Computed values

(100) germanium with a 2×1 dimer reconstruction and every dimer atom singly Br-terminated, etch step (*Ge)2(*GeBr)GeBr + HCl(g) → (*Ge)2GeBrCl + *GeHBr (HCl breaking the Ge-Ge dimer bond), simulation box with 1.28 nm² in-plane area by transition-state theory on r²SCAN+rVV10 (remark: this method missed its lab check on barriers) => log10(r/s⁻¹) for barrier crossing per vacant site from the gas at 1 Torr and 25 °C -25.2, log10(r/s⁻¹) for barrier crossing per vacant site from the gas at 1 Torr and 250 °C -13.1, log10(r/s⁻¹) for barrier crossing per vacant site from the gas at 1 Torr and 600 °C -6.5, log10 of the rate constant in s⁻¹ for reaction from the adsorbed state at 25 °C -19.2, log10 of the rate constant in s⁻¹ for reaction from the adsorbed state at 250 °C -6.1
SiO₂(101) (α-cristobalite, 4.9 single silanols/nm²), reaction O-SiH2(NEt2)* + H2O → O-SiH(NEt2)(OH)* + H2 (co-reactant's ligand exchange; following O-H* + SiH2(NEt2)2 → O-SiH2(NEt2)* + HNEt2; the grafted Si is bonded to one O of the surface), simulation box cross-sectional area: 1.63 nm2 by transition-state theory on rev-vdW-DF2//r²SCAN+rVV10 (remark: r2SCAN+rVV10 missed its lab check on barriers; a higher saddle may lie on the way) => log10(r/s⁻¹) per free site from the gas at 1 Torr and 100 °C -8.9, log10(r/s⁻¹) per free site from the gas at 1 Torr and 200 °C -6.9, log10(r/s⁻¹) per free site from the gas at 1 Torr and 300 °C -5.6, log10(r/s⁻¹) per free site from the gas at 1 Torr and 400 °C -4.6, log10 of the rate constant (s⁻¹) for reaction from the adsorbed state at 100 °C -6.3, log10 of the rate constant (s⁻¹) for reaction from the adsorbed state at 200 °C -2.6
GaSb (110) surface, otherwise clean, reaction PH3(g) + CH3* → PH2* + CH4(g) (exchange with a surface group; the molecule's H atom bonds to the surface group's C atom, and the rest of the molecule stays on the surface) at a surface Ga atom, H on an adjacent Sb, 1.58 nm² surface cell by transition-state theory on r²SCAN+rVV10 (remark: not checked against measurements) => log10(rate/s⁻¹) per free site from the gas at 1 Torr, 400 °C -1.5, log10(rate/s⁻¹) per free site from the gas at 1 Torr, 550 °C -0.9, log10(rate/s⁻¹) per free site from the gas at 1 Torr, 700 °C -0.4, log10 of the rate constant in s⁻¹ from the adsorbed state at 400 °C 3.0, log10 of the rate constant in s⁻¹ from the adsorbed state at 550 °C 4.6, log10 of the rate constant in s⁻¹ from the adsorbed state at 700 °C 5.7
β-Ga₂O₃(010), hydroxylated, terminal OH 5.8 nm⁻², bridging OH 5.8 nm⁻², reaction OH* + H2S → SH* + H2O (surface group's replacement), slab model with a 1.37 nm² lateral cell by transition-state theory on r²SCAN+rVV10 (remark: not checked against measurements; the barrier may be largely the molecule's release from another site; the products lie above the transition state) => log10(rate/s⁻¹) per free site from the gas at 1 Torr, 200 °C 4.5, log10(rate/s⁻¹) per free site from the gas at 1 Torr, 300 °C 4.1, log10(rate/s⁻¹) per free site from the gas at 1 Torr, 400 °C 3.8, log10 of the rate constant in s⁻¹ from the adsorbed state at 100 °C 8.7, log10 of the rate constant in s⁻¹ from the adsorbed state at 200 °C 9.5, log10 of the rate constant in s⁻¹ from the adsorbed state at 300 °C 10.1
clean Si(111)-(2×2) with adatoms, reaction Si2Cl6(g) → Si2Cl5* + Cl* (dissociative adsorption; Si2Cl5 goes to the Si rest atom and Cl to the Si adatom) at an adatom and the nearest rest atom (bare Si and bare Si), slab model with a 1.54 nm² lateral cell by transition-state theory on HSE06-D3(BJ)//r²SCAN+rVV10 (remark: r2SCAN+rVV10 missed its lab check on barriers) => log10(rate/s⁻¹) per free site from the gas at 1 Torr, 400 °C 4.1, log10(rate/s⁻¹) per free site from the gas at 1 Torr, 600 °C 3.2, log10(rate/s⁻¹) per free site from the gas at 1 Torr, 800 °C 2.7, log10(rate/s⁻¹) per free site from the gas at 1 Torr, 1000 °C 2.4, log10 of the rate constant in s⁻¹ from the adsorbed state at 400 °C 11.1, log10 of the rate constant in s⁻¹ from the adsorbed state at 600 °C 11.3
hydroxylated m-HfO₂(1̄11), OH_t = 2.3 nm⁻² and OH_br = 2.3 nm⁻² (t = terminal, br = bridging), reaction O-Zr(NMe2)3* + H2O → O-Zr(NMe2)2(OH)* + HNMe2 (co-reactant's ligand exchange; following O-H* + Zr(NMe2)4 → O-Zr(NMe2)3* + HNMe2; the grafted Zr is bonded to two O of the surface), slab model with a 1.31 nm² lateral cell by transition-state theory on RPBE//r²SCAN+rVV10 (remark: r2SCAN+rVV10 missed its lab check on barriers; the barrier may be largely the molecule's release from another site) => log10(rate/s⁻¹) per free site from the gas at 1 Torr, 300 °C -3.8, log10(rate/s⁻¹) per free site from the gas at 1 Torr, 400 °C -3.0, log10 of the rate constant in s⁻¹ from the adsorbed state at 100 °C -2.7, log10 of the rate constant in s⁻¹ from the adsorbed state at 200 °C 0.6, log10 of the rate constant in s⁻¹ from the adsorbed state at 300 °C 2.8, log10 of the rate constant in s⁻¹ from the adsorbed state at 400 °C 4.3
hydroxylated bixbyite In₂O₃(111) (3.4 bridging OH nm⁻²), reaction (O)2InMe* + H2O → (O)2In(OH)* + CH4 (co-reactant's ligand exchange; following O-H* + InMe3 → O-InMe2* + CH4 and then O-H* + O-InMe2* → (O)2InMe* + CH4; the grafted In is bonded to three O of the surface), slab model with a 1.78 nm² lateral cell by transition-state theory on ωB97M-V//r²SCAN+rVV10 (remark: r2SCAN+rVV10 missed its lab check on barriers; the barrier may be largely the molecule's release from another site) => log10(rate/s⁻¹) per free site from the gas at 1 Torr, 100 °C -12.5, log10(rate/s⁻¹) per free site from the gas at 1 Torr, 200 °C -9.4, log10(rate/s⁻¹) per free site from the gas at 1 Torr, 300 °C -7.3, log10(rate/s⁻¹) per free site from the gas at 1 Torr, 400 °C -5.9, log10 of the rate constant in s⁻¹ from the adsorbed state at 100 °C -12.3, log10 of the rate constant in s⁻¹ from the adsorbed state at 200 °C -6.8
otherwise bare β2(2×4)-reconstructed InAs(001) surface, reaction H2(g) + Cl* → H* + HCl(g) (exchange with a surface group; the molecule's H atom bonds to the surface group's Cl atom, and the rest of the molecule stays on the surface) at a surface In atom at the trench's edge, H on an adjacent As, 2.96 nm² surface cell by transition-state theory on RPBE//r²SCAN+rVV10 (remark: not checked against measurements) => log10(rate/s⁻¹) per free site from the gas at 1 Torr, 400 °C -7.1, log10(rate/s⁻¹) per free site from the gas at 1 Torr, 550 °C -5.2, log10(rate/s⁻¹) per free site from the gas at 1 Torr, 700 °C -3.9